First-principles data

According to DFT (r2SCAN), IrSi [Pnma] (MnP-type structure, axes b < a < c, in shear on (100) along [010], other stresses relaxed) has a shear-induced dilatation at 17.5% shear strain of 3.4 %.
At the hybrid DFT (HSE06) level, a silicon vacancy (V_Si) in the vicinity of the Si(001)-HfO2 interface (8.5 Å into the Si from interface 2, the lower (001) face of Si against HfO2, at a site bonded to 4 Si) (remark: one site in one model; a nearby site is lower; a lower state of another sort isn't counted; this method missed its lab check) shows a thermodynamic charge-state transition energy (+1/0) from the top of the silicon valence band of 0.12 eV, a thermodynamic transition level (+1/0), energy below the conduction band minimum of Si of 1.01 eV, an Et − Ev (+1/0), a-HfO2 of 2.89 eV, an Ec − E(+1/0), amorphous HfO2 of 2.67 eV, a thermodynamic charge-state transition energy (-1/-2) from the top of the silicon valence band of 1.07 eV and a thermodynamic transition level (-1/-2), energy below the conduction band minimum of Si of 0.06 eV.
According to HSE06 on r2SCAN geometries, an O atom (bonded to 1 Ga and 3 Zn; 3.71 Å from the defect) at an O vacancy holding two H (charge 0; as two H on metals; the missing O was bonded to 2 Ga and 1 Zn; nearest metals Ga at 1.7 Å, Ga at 2.0 Å, Zn at 2.4 Å, Zn at 3.0 Å and Zn at 3.3 Å) in amorphous Ga-Zn mixed oxide with a molar Ga-to-Zn ratio of 1:1 (remark: such values missed their lab check; a learned potential made the glass) has an oxygen-17 quadrupolar coupling C_Q of -3.23 MHz.
According to r2SCAN+rVV10//rev-vdW-DF2, the reaction Ni(CH2CHCH2)(Cp)* → Ni(CH2CHCH)(Cp)* + H* on Ni-terminated δ-Ni2Si(100) (axes b < a < c) precovered with 4.8 I per nm² (supercell area of 1.05 nm²) (remark: the same calculation in rev-vdW-DF2 missed its lab check on clean surfaces' barriers; the barrier may be too high, as the path starts above the reactants' lowest state; the layer rearranges into a higher form than its reference, and a lower one may exist) has a barrier height from the adsorbed reactant to the transition state of 1.24 eV and a saddle-point energy with respect to the gaseous reactant of 0.25 eV.
At the DFT-PBEsol level, KTaO3 [Pm-3m] (cubic perovskite, uniaxial tension along [111], lateral stresses relaxed) (remark: past the first instability in r2SCAN) shows a Cauchy stress at 1% tensile strain of 2.53 GPa, a Cauchy stress at 2.5% tensile strain of 6.25 GPa, a Cauchy stress at 5% tensile strain of 12.3 GPa, a Cauchy stress at 7.5% tensile strain of 18.2 GPa, a Cauchy stress at 10% tensile strain of 23.8 GPa and a Cauchy stress at 12.5% tensile strain of 29.2 GPa.
According to transition-state theory on r2SCAN+rVV10 with RPBE's prefactor, a lone Co adatom on an Bi-doped Co(0001) surface (1/4 of top-layer sites substituted) (remark: not checked against measurements; the adatom is metastable, as it's lower once it enters or rearranges the surface; the added element's arrangement is assumed; the prefactor is assumed, and may be tenfold off) has a surface exchange rate per path for the adatom at 25 °C of 250 s⁻¹ and a surface exchange rate per path for the adatom at 100 °C of 25000 s⁻¹.
According to r2SCAN on r2SCAN+rVV10 geometries, an O atom (bonded to C and Si; one of 2 alike) of intact adsorbed Si(OEt)4 on Mo(110), with half a layer of O in threefold hollows (2×1) (coverage 0.89 per nm²) (remark: at best metastable, as a reacted form is lower) has an atoms-in-molecules (AIM) charge on O in the ground state of -1.39 e.
According to LAK on r2SCAN geometries, an In atom (neighbours O at 2.02, 2.05, 2.12 and 2.15 Å; nearest metal Zn at 3.14 Å; 3.97 Å from the defect) at an O vacancy with one H 2.2 Å away (charge 0; as H on metal; the missing O was bonded to 2 Ga and 1 Zn; the metals nearest to the vacant site are Ga at 1.9 Å, Zn at 2.5 Å, Ga at 2.7 Å, Zn at 3.1 Å and Zn at 3.2 Å) in amorphous In-Ga-Zn oxide (In:Ga:Zn = 1:1:2) (remark: not checked against measurements; a learned potential made the glass; the isotropic part lacks core polarization; this form is never the stable one in HSE06) has a ¹¹⁵In Fermi contact hyperfine coupling of 33.0 MHz, a ¹¹⁵In hyperfine coupling tensor principal component (smallest in magnitude) of 31.2 MHz, an intermediate-magnitude principal value of the ¹¹⁵In hyperfine tensor of 31.9 MHz and a largest-magnitude principal value of the ¹¹⁵In hyperfine tensor of 35.9 MHz.
At the r2SCAN+rVV10 level, the reaction W-O + H2S → W-SH + H-O of one molecule with one W-O bond in a-WO3 (transition structure for scission of a representative 1.81 Å bond in a 124° W–O–W bridge, target W bound to 4 O, departing O to 2 W) (remark: a learned potential made the glass; its cells are open ones, with large voids; the attacked bond doesn't fully break) shows a ν_imag (rest of the glass frozen) of 826 cm^-1, a r(W_attacked–O_leaving) of 1.99 Å, an interatomic distance from the attacked W center to the S of the reacting molecule of 2.59 Å, a S(molecule)–H(transferred) distance of 1.64 Å and an O(leaving)–H(transferred) distance of 1.19 Å.
At the PBEsol ΔSCF on r2SCAN+rVV10 geometries level, a surface F atom (bonded to B of the adsorbate; 2.7 Å above the adsorbate-free surface's top heavy atom) beside reacted BCl3 (split into BCl2F (with F from the slab, with no bond to the surface) and Cl (on Si)) on F-terminated Si(111) (one F per top-layer Si atom) (θ = 0.87 nm⁻²) (remark: its lab check passed, but had no case like this; an idealized termination; other products may be lower) shows a F 1s BE (vs. E_vac of the adsorbate-free surface, one-point calibration to experiment) of 693.02 eV.
According to hybrid DFT (HSE06), a fluorine–tungsten defect pair (FO–WHf) in HfZrO4 [Pc] (polar orthorhombic phase, Hf and Zr in alternate (001) planes, charge -1, spin 1, on the O site with 2 Hf and 1 Zr at a mean 2.11 Å, about C1 symmetry, nucleus: W with 5 O at 2.05 to 2.25 Å, 1 F at 2.32 Å and 1 Zr at 2.81 Å, part of the defect and with the most spin) (remark: transition-metal guests' couplings missed their lab check; much of the isotropic part may be the PAW potential's error; the PAW potential made test molecules' isotropic parts too large; the orbital term is left out, and may be large; the isotropic part lacks core polarization; in a test radical the isotropic part was over 25% off the all-electron value) has a tungsten-183 isotropic HFCC of -151 MHz.
According to ωB97M-V//ωB97X-D3(BJ), the gas-phase reaction Hf(N(CH3)2)3Cp + cyclo[NHSiH2NHSiH2] → Hf(NHSiH2NHSiH2(cyclo[CHCHCHCHCH]))(N(CH3)2)3 (second reactant: a molecular model of a silazane ring of two Si; surface modeled: silicon nitride) (remark: not checked against measurements; another of the model's groups binds in the highest saddle, which may lie too low; a structure keeps a stray imaginary mode; part of the path wasn't followed, so the barrier may be higher) has an enthalpy barrier at 298 K with respect to the free reactants on the singlet potential energy surface of 66.2 kJ mol⁻¹.